r²SCAN+rVV10 predicts that the (310) surface of Na2AuBi (Cmcm) (terminated by Na over Bi, Na and 2 Au) has a tensile surface stress τ averaged over in-plane directions of 0.4 N/m.

DFT (r2SCAN) predicts that the (110) surface of cubic Laves phase LuAl2 (Fd-3m) (ending in half a plane of Al over LuAl) has a tensile surface stress τ averaged over in-plane directions of 0.8 N/m.

DFT (r2SCAN) predicts that the (0001) surface of La2PtAl6Si4 (R-3m) (terminated by Al over Si) has a tensile surface stress τ averaged over in-plane directions of 0.9 N/m.

DFT (r2SCAN) predicts that the (100) surface of caesium-I (terminated by Cs over Cs) has a tensile surface stress τ averaged over in-plane directions of 0.1 N/m.

DFT (r2SCAN) predicts that the (0001) surface of ordered Hf0.5Zr0.5N (P6_3/mmc) (terminated by half a plane of Zr over N) has a tensile surface stress τ averaged over in-plane directions of 0.2 N/m.

r²SCAN+rVV10 gives the (100) surface of YAgSn2Se4 (P2/m) (terminated by half a plane of AgSn over 2 Se) a tensile surface stress τ averaged over in-plane directions of 0.0 N/m.

DFT (r2SCAN) gives the (101) surface of SmRu2Ge2 (I4/mmm) (terminated by half a plane of Sm over Ru) a tensile surface stress τ averaged over in-plane directions of 0.5 N/m.

DFT (r2SCAN) predicts that the (10-10) surface of Sc2ZrO (P6_3/mmc) (terminated by Zr (out of Sc2Zr) over 2 Sc (out of Sc2Zr) and 2 O) has a tensile surface stress τ averaged over in-plane directions of 1.4 N/m.

DFT (r2SCAN) predicts that the (100) surface of BaCuN (C2/c) (ending in half a plane of Cu over Ba) has a tensile surface stress τ averaged over in-plane directions of 0.2 N/m.

DFT (r2SCAN) predicts that the (010) surface of Pr5Ni6In11 (Cmmm) (terminated by In over 2 Pr) has a tensile surface stress τ averaged over in-plane directions of 2.1 N/m.

r²SCAN+rVV10 gives the (110) surface of NaCl-type praseodymium monoarsenide (terminated by PrAs over PrAs) a tensile surface stress τ averaged over in-plane directions of 0.9 N/m.

DFT (r2SCAN) gives the (111) surface of Sc3ZnN (Pm-3m) (ending in half a plane of N over Sc3Zn) a tensile surface stress τ averaged over in-plane directions of -0.1 N/m.

DFT (r2SCAN) predicts that the (001) surface of Sr2IrN2 (I4/mmm) (ending in SrN over Ir) has a tensile surface stress τ averaged over in-plane directions of 1.9 N/m.

DFT (r2SCAN) gives the (001) surface of zinc pyrovanadate (Zn2V2O7) (P-1) (terminated by O over O and Zn) a tensile surface stress τ averaged over in-plane directions of 1.4 N/m.

DFT (r2SCAN) predicts that the (100) surface of AgV3O8 (P2_1/m) (terminated by O over V) has a tensile surface stress τ averaged over in-plane directions of 2.7 N/m.

DFT (r2SCAN) gives the (121) surface of ScZr2Ni4Si4 (Immm) (terminated by Ni over Si) a tensile surface stress τ averaged over in-plane directions of 1.2 N/m.

r²SCAN+rVV10 predicts that the (100) surface of BaAu2Sb2 (P2_1/m) (terminated by Sb over BaAuSb) has a tensile surface stress τ averaged over in-plane directions of 1.8 N/m.

DFT (r2SCAN) gives the (100) surface of Na2UTe2O10 (C2/m) (terminated by Na over O) a tensile surface stress τ averaged over in-plane directions of -0.7 N/m.

DFT (r2SCAN) gives the (010) surface of Pd5Te (C2/m) (terminated by Pd5Te over Pd5Te) a tensile surface stress τ averaged over in-plane directions of 2.0 N/m.

DFT (r2SCAN) predicts that the (130) surface of Nb3SiC (Cmcm) (ending in Si over Nb) has a tensile surface stress τ averaged over in-plane directions of 2.4 N/m.

DFT (r2SCAN) predicts that the (100) surface of Ba2Pd2Ga3 (C2/m) (terminated by Ga over Ba) has a tensile surface stress τ averaged over in-plane directions of 0.4 N/m.

DFT (r2SCAN) predicts that the (110) surface of NdFe4Al8 (I4/mmm) (terminated by half a plane of NdFe2 over 2 Al) has a tensile surface stress τ averaged over in-plane directions of 0.7 N/m.

DFT (r2SCAN) predicts that the (10-11) surface of Mg4PdAu3 (R-3m) (terminated by half a plane of Au over Mg, Au, Mg and Pd) has a tensile surface stress τ averaged over in-plane directions of 0.9 N/m.

DFT (r2SCAN) gives the (100) surface of Sr6Cr2RuO12 (C2/m) (ending in half a plane of O over SrO) a tensile surface stress τ averaged over in-plane directions of -1.2 N/m.

r²SCAN+rVV10 gives the (100) surface of Ba4Pt (P2/m) (terminated by Ba over Ba and Pt) a tensile surface stress τ averaged over in-plane directions of -0.2 N/m.

DFT (r2SCAN) gives the (100) surface of inverse Heusler Fe2CoSi (F-43m) (terminated by half a plane of FeSi over FeCo) a tensile surface stress τ averaged over in-plane directions of 3.2 N/m.

DFT (r2SCAN) predicts that the (0001) surface of LaAl2Ge2 (P-3m1) (ending in Al over Ge) has a tensile surface stress τ averaged over in-plane directions of 1.5 N/m.

r²SCAN+rVV10 gives the (001) surface of KNdGeS4 (P2_1) (terminated by K over S) (remark: 4f levels left out) a tensile surface stress τ averaged over in-plane directions of 0.1 N/m.

DFT (r2SCAN) predicts that the (100) surface of orthorhombic PtSi (Pnma) (ending in Si over 2 Pt) has a tensile surface stress τ averaged over in-plane directions of 3.0 N/m.

r²SCAN+rVV10 gives the (10-110) surface of Ba2Pt (R-3m) (ending in Ba over Pt) a tensile surface stress τ averaged over in-plane directions of 0.2 N/m.

DFT (r2SCAN) predicts that the (201) surface of Ca6Cu2Sn7 (C2/m) (terminated by half a plane of Sn over Ca) has a tensile surface stress τ averaged over in-plane directions of 0.6 N/m.

DFT (r2SCAN) predicts that the (101) surface of SrIn4 (I4/mmm) (terminated by half a plane of Sr over In) has a tensile surface stress τ averaged over in-plane directions of 0.8 N/m.